| formula | case | theory | remark | Bader charge on Ge in the ground state [e] | q_Bader(Ge) with the core hole (hole charge included) [e] |
|---|---|---|---|---|---|
| (2×1)-reconstructed Ge(100) surface with each dimer atom capped by one H | surface Ge atom (bonded to 3 Ge, and to O of the adsorbate; level with the adsorbate-free surface's top heavy atom) beside reacted atomic O (turned into OH (with H from the slab, on Ge)), coverage 0.78 per nm² | r²SCAN on r²SCAN+rVV10 geometries | other products may be lower | 0.64 | 0.40 |
| adsorbate-free (100) surface of Si₀.₅Ge₀.₅ with p(2×2)-ordered tilted dimers | surface Ge atom (bonded to 2 Si and Ge, and to S of the adsorbate; 0.5 Å below the adsorbate-free surface's top heavy atom) beside reacted SF6 (split into F3S (on Ge), F (on Ge) and 2 × F (on Si)), coverage 0.82 per nm² | r²SCAN on r²SCAN+rVV10 geometries | one random arrangement of the alloy; other products may be lower | 0.09 | -0.37 |